Within MS0, BaMgSn [P4/nmm, no. 129] is found to have a computed band gap of 0.00 eV.
AlB<sub>2</sub>N<sub>3</sub> [I-4m2, no. 119] (ε<sub>biax</sub> = +1% in the (001) plane, all other strains zero) was studied in LDA, where its computed band gap equals 3.19 eV.
Lu<sub>2</sub>AsTe [R-3m, no. 166] was studied in HSE06, where its computed band gap equals 0.00 eV.
Within GW (G0W0@r2SCAN), MgHg<sub>2</sub>Se<sub>3</sub> [P6<sub>3</sub>mc, no. 186] is found to have a computed band gap of 0.52 eV.
Within LAK, SnPbSi2CGe3 [Cm] is found to have a computed band gap of 0.00 eV.
Within HSE06, Ag2AsS3 [Imm2] (-4.5% biaxial strain in the (100) plane) (remark: doubtful: it relaxed to a cell whose proportions differ from the given one's by over 8%) is found to have a computed band gap of 0.00 eV.
BaSrTiTe<sub>2</sub>Se<sub>2</sub> [P2<sub>1</sub>, no. 4] was studied in GW (G0W0@r2SCAN), where its computed band gap equals 2.93 eV.
InSnSb [P63mc] (+2.4% uniaxial strain along [0001], other dimensions held) was studied in HSEsol+SOC, where its computed band gap equals 0.00 eV.
Within RS-DDH, KLaBaF<sub>6</sub> [P3, no. 143] is found to have a computed band gap of 11.53 eV.
Within r2SCAN+D3(BJ), AsSeCl [P2<sub>1</sub>/m, no. 11] is found to have a computed band gap of 1.11 eV.
FrTlBr<sub>2</sub> [R-3m, no. 166] was studied in B3PW91, where its computed band gap equals 4.45 eV.
Within HSE06, AuAgCu<sub>2</sub> [P4/mmm, no. 123] is found to have a computed band gap of 0.00 eV.
γ-TiAl [P4/mmm] (+1.2% shear strain between [001] and [110]) was studied in HSE06, where its computed band gap equals 0.00 eV. In experiments on unstrained TiAl (phase not stated), the band gap is 0 eV (metallic, no gap).
BaAu2PbTe4 [I222] (on the lattice of BaAu2GeTe4) was studied in r2SCAN, where its computed band gap equals 0.00 eV.
Zr<sub>6</sub>Ta<sub>3</sub>Ir<sub>2</sub>Rh [Cmmm, no. 65] (ε<sub>biax</sub> = +2.25% in the (100) plane, all other strains zero) was studied in LDA, where its computed band gap equals 0.00 eV.
Within B3PW91, Ga<sub>2</sub>AlP<sub>2</sub>As [I-4m2, no. 119] is found to have a computed band gap of 2.58 eV.